PbCd3Se2S2 [P1], Cm order with 54% unlike pairs | DD-r2SCANH | computed bandgap: 2.1 eV
InMnGaF6 [P312] | HSE | computed bandgap: 4.1 eV
Pd8CuAgIn6 [I4/mmm] | r²SCAN | density ρ: 10.57 g/cm³ | average nearest-neighbor distance: 2.782 Å | a-axis lattice constant: 4.617 Å | lattice parameter c: 25.23 Å | average distance from the Ag site to its 14 nearest neighbors: 2.934 Å
Nb3Si5C8 [P3m1], at 3 GPa | r²SCAN | volume change: -1.413 %
Ge6H14O5 [C2], at 3 GPa | r²SCAN | computed minimum vertical band gap: 3.879 eV
AlPO4 [Cmcm] | sX-LDA | computed bandgap: 7.1 eV; vs measured: AlPO4 (phase not stated): optical gap = 8.1 eV
Pb4CGe3 [P3m1] | GGA-PBEsol (remark: without LO-TO splitting) | highest-frequency Γ mode without LO–TO splitting: 469 1/cm
pyrite-type platinum pernitride, (001)-plane biaxial strain: -1.6% | GGA-PBEsol (remark: doubtful) | directionally averaged hole effective mass (harmonic mean): 0.271 m₀
PbCuAsS4 [C2] | SevenNet-0 (machine-learned potential) (remark: doubtful: it relaxed to a cell whose proportions differ from the given one's by over 8%) | average volume per atom: 25 A^3/atom
MgCoNi3O8 [R-3m] | HSE | computed bandgap: 0.0 eV
Nb4CrMoB4 [P4/m] | r²SCAN | density ρ: 7.904 g/cm³ | average nearest-neighbor distance: 2.194 Å | a-axis lattice constant: 6.025 Å | lattice parameter c: 3.258 Å | average distance from the Mo site to its 12 nearest neighbors: 2.665 Å
Ti3Co5Al4 [Pmm2], (010)-plane biaxial strain: +3% | GGA-PBEsol | a-axis lattice constant: 2.945 Å | cell parameter along the b axis: 3.974 Å | lattice parameter c: 13.47 Å | density ρ: 5.755 g/cm³ | average nearest-neighbor distance: 2.502 Å | shortest bond length from Al to its first coordination sphere: 2.473 Å